Computed values

Formula	Method	Remark	Result
cubic CoGa (111)/M'-GdTaO4 (010)	r²SCAN+rVV10	this method failed a lab check: work of separation	work of interfacial separation 1.50 J m-2
hexagonal SrPd5 (11-21)/orthorhombic Mg2SiO4 (010)	r²SCAN+rVV10	this method failed a lab check: work of separation	work of interfacial separation 1.48 J m-2
orthorhombic AlInN2 (100) [wurtzite (11-20)]/TiO2 (101) [I41/amd]	r²SCAN+rVV10	-	work of interfacial separation 1.63 J m-2; shortest nearest-neighbor distance across the interface 1.75 Å; interface dipole potential 0.577 eV
marcasite-type NiSb2 (101)/pyrite-type PdSb2 (110), coincidence cell 3	r²SCAN+rVV10	-	work of interfacial separation 1.35 J m-2; shortest nearest-neighbor distance across the interface 2.59 Å; Φ(NiSb2) − Φ(PdSb2) 0.207 eV
fcc Rh (111)/TiSi2 (111) [Fddd]	r²SCAN+rVV10	-	work of interfacial separation 4.49 J m-2; shortest nearest-neighbor distance across the interface 2.20 Å; Φ(Rh) − Φ(TiSi2) 0.606 eV
P6/mmm ThIr5(0001) on Fm-3m Au(111), fit 2	r²SCAN+rVV10	-	work of interfacial separation 3.48 J m-2; shortest nearest-neighbor distance across the interface 2.81 Å; Φ(ThIr5) − Φ(Au) -0.0141 eV
hexagonal Mo2GaC (10-12)/rhombohedral BaNiF6 (11-20)	r²SCAN+rVV10	this method failed a lab check: work of separation	work of interfacial separation 2.48 J m-2
trigonal SnS2 (0001)/rhombohedral BaSnF6 (11-20)	r²SCAN+rVV10	-	work of interfacial separation 0.209 J m-2; shortest nearest-neighbor distance across the interface 2.97 Å; interface dipole potential -0.0269 eV
tetragonal Zr2Si (211)/sillenite Bi12GeO20 (110)	r²SCAN+rVV10	this method failed a lab check: work of separation	work of interfacial separation 2.88 J m-2
orthorhombic V2B3 (111)/fcc Cu (111), coincidence cell 3	r²SCAN+rVV10	-	work of interfacial separation 3.40 J m-2; shortest nearest-neighbor distance across the interface 2.05 Å; Φ(V2B3) − Φ(Cu) -0.126 eV
hexagonal VP (10-10)/cubic ZnSe (110)	r²SCAN+rVV10	this method failed a lab check: work of separation	work of interfacial separation 0.563 J m-2
monoclinic Sr2Ru3O10 (100)/fcc Au (110), coincidence cell 3	r²SCAN+rVV10	-	work of interfacial separation 1.05 J m-2; shortest nearest-neighbor distance across the interface 2.07 Å; Φ(Sr2Ru3O10) − Φ(Au) -0.957 eV